Simulation summary

Compound; Symmetry; Case; Functional; Electronic DOS in a window of about ±0.4 eV centered on the Fermi energy [states/eV per atom]
VN; P63/mmc; -; PBEsol; 0.470
PtNi₃Si₄; Pmc2₁, orthorhombic; neutral Pt self-interstitial, calculated in a cell of 32 atoms; PBE; 0.293